DFT results

α-cristobalite SiO2(101) with 4.9 single silanols per nm², reaction O-H* + SiMe3(NMe2) + NH3 → O-SiMe3* + HNMe2 + NH3 (first ligand exchange), 1.63 nm² cell by ωB97M-V//r2SCAN+rVV10 (remark: r2SCAN+rVV10 missed its lab check on barriers; the saddle covers only part of the step) -> transition-state energy relative to the adsorbed state 0.75 eV, relative energy of the transition state (zero = separated reactants) -0.79 eV, reverse reaction barrier relative to the adsorbed product state 1.31 eV, effective energy barrier including the desorption step (largest climb from any state to any later state) 1.19 eV
diamond cubic silicon, interstitial Re, charge 0, spin 1/2, about D2 symmetry, nucleus: Si with 4 Si at 2.35 to 2.39 Å and 1 Re at 2.72 Å, 2.72 Å from the atom with the most spin, mean of 2 alike, the higher in isotropic coupling's size of 2 such by PBEsol on HSE06 geometries (remark: not a gapped ground state in this method; sensitive to the k-mesh) -> net spin within the atom's Voronoi cell 0.013 electrons
[Ni(C7H6N2)(H2O)5]²⁺ in aqueous solution, octahedral, triplet, ligand bound by 1 ring N, protonated at ring N; ligand, in any protonation state: benzimidazole by B3LYP-D4/C-PCM with no outer waters -> length of the O–H bond to the most positive H atom 0.971 angstrom, ZPVE 643.3 kJ mol⁻¹, CN of Ni 6
Ti3O (P312), r2SCAN structure by PBEsol + Boltzmann transport with a constant mean free path (remark: the same calculation in r2SCAN missed its lab check) -> effective carrier density derived from the magnitude of the averaged Hall coefficient at 295 K 1.60 ×10²² cm⁻³, Hall mobility at 295 K normalized to a 1 nm mean free path 1.09 cm²/(V s)
bare Ru(0001), 1-octanethiol adsorbed, 1.57 nm² cell by optB88-vdW//r2SCAN+rVV10 (remark: not checked against measurements; crowded by its periodic images) -> adsorption energy of the intact molecule, negative when bound -2.25 eV
amorphous Si3N4 with 4.3 NH2 and 4.3 NH per nm², reaction N-H* + MoO2Cl2 → N-MoO2Cl* + HCl at a full inhibitor layer of acetic acid (bound by AcOH + NH2* → C2H3O2* + NH3; 4.3 per nm²), 1.16 nm² cell, gas at 10 Pa by transition-state theory on ωB97M-V//r2SCAN+rVV10 (remark: not checked against measurements; its edge-sharing tetrahedra may be unusually reactive; one patch of a glass that a learned potential made; the slab has a lower form; with estimated vibrations) -> activation energy for reaction out of the adsorbed state from the Arrhenius equation at 400 °C 1.62 eV, base-10 logarithm of the unimolecular rate constant from the adsorbed state in s⁻¹ at 400 °C 1.1, log10 of the reverse rate constant in s⁻¹ at 400 °C 6.6, k_B T² d ln k_des/dT for the gaseous product at 400 °C 0.32 eV, decadic logarithm of the rate constant for release of the gaseous product from the surface in s⁻¹ at 400 °C 12.6, decadic logarithm of the reaction probability per incident molecule at 400 °C -8.1
parallel bilayer of SnSe2 with its upper layer shifted 7/12 of the cell's long diagonal from AbC CaB stacking, sites lettered from the bottom, anions in capitals, AbC AbC is at 1/3 by r2SCAN+rVV10 (remark: not checked against measurements) -> ΔE_stack vs. AbC AbC 24.75 meV per unit cell, interlayer separation measured between the facing planes of atoms 3.282 angstrom
aqueous cleavage of the Si-O bond of Si(OH)3-OCH3 (a cluster model of deposited SiO2) by F⁻, 3 further explicit waters, etchant at 1 mol/L, associative path by ωB97M-V/SMD//B3LYP-D4 (remark: this method missed its lab check) -> activation free energy at 25 °C (largest rise from the reactants or any earlier minimum) 71.6 kJ mol⁻¹, common logarithm of the transition-state theory (TST) rate per bond per second in 1 molar etchant at 25 °C 0.2, log_10 of the second-order transition-state theory rate constant per bond in M⁻¹ s⁻¹ (25 °C, dilute limit) 0.2
gaseous InH2(hmds)⁻, doublet, anion of: (bis(trimethylsilyl)amido)dihydridoindium by ωB97X-D3(BJ) -> ZPE 6.538 eV
near-interface N dangling bond back-bonded to three Ga for Si3N4 on polar GaN faces, 1.0 Å into the GaN from interface 2, the N face, (000-1), of GaN against Si3N4, Fermi level at the VBM of GaN, against H2 molecules by HISS (remark: one site in one model; not checked against measurements) -> formation energy of the defect in charge state 0 relative to the same site passivated by hydrogen 2.56 eV, formation energy of the defect in charge state -1 relative to the same site passivated by hydrogen 4.35 eV
O at an interstitial site in amorphous InGaZnO4 formed by cooling at 3 K/ps, at a site where it rests at charge 0 as a peroxide ion, with O bonded to Ga at 1.98 Å, In at 2.39 Å, In at 2.48 Å, and O bonded to Zn at 2.09 Å, Zn at 2.12 Å, Ga at 2.13 Å by HISS (remark: a learned potential made the glass; not checked against measurements, and a related check on crystals missed; a single hole may be bound too weakly; one site in one model) -> (-1/0) charge transition level below the CBM 0.66 eV, (-1/0) charge transition level above the VBM 2.93 eV
Ruddlesden-Popper Ca2ZrO4, stress-free, space group Pbca, the ideal Ruddlesden-Popper cell's axes a ≤ b, single domain at 0 K and fixed strain by DFT (LDA) (remark: not checked against measurements) -> effective dielectric constant along the b axis over a ±1 MV/cm field range 22.8, field-induced polarization along b at 1 MV/cm 1.93 μC/cm2, energy-storage density W at E = 1 MV/cm (E ∥ b) 0.97 J/cm³
amorphous In-Ga-Zn oxide (In:Ga:Zn = 2:1:2), O atom (bonded to 2 Ga and 1 Zn; 3.49 Å from the defect) at an O vacancy holding one H (charge +1; as H on metal; the missing O was bonded to 2 In and 2 Zn; nearest metals Zn at 1.8 Å, Zn at 1.9 Å, In at 2.2 Å, In at 2.6 Å and Ga at 3.4 Å) by DFT-r2SCAN (remark: not checked against measurements; a learned potential made the glass; without the cell's charged background, about 0.2 eV higher per unit of positive charge; with the core hole its sign may differ) -> initial-state O 1s core-level binding energy shift relative to the O average in the defect-free film -0.08 eV, change in the atom's initial-state O 1s binding energy on introducing the defect 0.01 eV
bare tetragonal SrTiO3(001), SrO-ended by PBEsol ΔSCF on r2SCAN+rVV10 geometries (remark: its lab check passed, but had no case like this; the real surface's full reconstruction is left out) -> BE(O 1s) relative to E_vac for interior atoms ~4 Å beneath the surface (single-line experimental calibration) 531.76 eV
C out-diffusion at the Pd(111) surface, 1.7 C atoms/nm², from its most stable site 2.15 to 4.3 Å deep to that up to 2.15 Å deep by BEEF-vdW on rescaled rev-vdW-DF2 geometries -> overall barrier height excluding zero-point energy 1.27 eV
gas-phase dissociation SiEt → Si + C2H5 by ωB97M-V//ωB97X-D3(BJ) (remark: not checked against measurements) -> bond dissociation energy D_0 2.83 eV
an isolated pair of neutral F and Hg atoms, lowest electronic state found, the interaction energy over the bare nuclei's repulsion by scalar-relativistic r2SCAN (remark: not checked against measurements) -> screening function at an interatomic distance of 0.25 Å 0.168, screening function at an interatomic distance of 0.3 Å 0.129, screening function at an interatomic distance of 0.35 Å 0.101, screening function at an interatomic distance of 0.4 Å 0.0811, screening function at an interatomic distance of 0.45 Å 0.0656, screening function at an interatomic distance of 0.5 Å 0.0532
Co(CH2CHCH2)(CO) adsorbed on Co/Si-terminated CoSi(100) by rev-vdW-DF2 -> shortest interfacial Co–Si bond, adsorbate Co to surface Si 2.21 angstrom, shortest cobalt-cobalt bond from adsorbate to surface 2.52 angstrom, shortest interfacial C–Si bond, adsorbate C to surface Si 1.93 angstrom, shortest interfacial C–Co bond, adsorbate C to surface Co 1.96 angstrom, shortest interfacial H–Co bond, adsorbate H to surface Co 1.75 angstrom, longest intra-adsorbate Co-C bond length 2.11 angstrom
Σ5 (110)/(7-10)[001] asymmetric tilt grain boundary in bcc Nb by DFT-r2SCAN (remark: not checked against measurements; may depend on the cell's size) -> work of decohesion to relaxed, pristine free surfaces 3.40 J m-2
Cl2 adsorbed on bare TiN(100), coverage 0.86 per nm², reacted: split into 2 × Cl (on Ti), 1 Cl-Cl bond opened by vdW-DF2 -> closest bonding distance of adsorbate Cl to surface Ti 2.34 angstrom
gas-phase reaction Al(iBu)3 → AlH(iBu)2 + Me2C=CH2 by PBE0-D3(BJ) (remark: not checked against measurements) -> heat of reaction at 298 K (ΔH, negative if exothermic) 115.3 kJ mol⁻¹, molar reaction entropy Δ_rS_m at 298 K and 1 bar 183 J/(mol K)
hexagonal MoSi2(10-11) surface reaction MoH2(ad) + H(ad) → MoH(ad) + H2(ad) (Si termination) by harmonic transition-state theory on rev-vdW-DF2 (remark: this method missed its lab check on barriers; the surface itself rearranges; an adsorbed atom has sunk below the surface; the saddle is only one stage's, and another may be higher; DFT didn't follow the whole path) -> log10 of the forward rate constant in s⁻¹ at 200 °C, per site at unit coverages 5.3, log10 of the forward rate constant in s⁻¹ at 300 °C, per site at unit coverages 6.8, log10 of the forward rate constant in s⁻¹ at 400 °C, per site at unit coverages 7.8
cluster of 2 Sn atoms on graphene, lowest form found, unreacted with the surface by DFT-PBEsol (remark: the same calculation in r2SCAN+rVV10 missed its lab check; the program warned about an electronic state) -> cluster binding energy per atom with respect to atoms in vacuum (> 0 if bound) 1.49 eV
m-hafnium oxide, substitutional Ni on the Hf site, charge -2, spin 1, about C1 symmetry, nucleus: O with 3 Hf at 2.10 to 2.18 Å and 1 Ni at 2.29 Å, 2.29 Å from the atom with the most spin by DD-PBE0 on HSE06 geometries -> ¹⁷O Fermi contact term -11.4 MHz, electron–nuclear dipolar coupling constant T for ¹⁷O (A∥ = A_iso + 2T) -2.58 MHz, electric quadrupole interaction constant eQV_zz/h of O-17 -0.76 MHz, net spin within the atom's Voronoi cell 0.022 electrons